Computed values

Formula, Symmetry, Functional, Remark, net magnetization [Bohr magnetons per atom]
Sc2MnCo3, P-3m1, PBEsol, -, 0.75
LiFeAl2O6, C2/m, r2SCAN, not the ground state, 0.30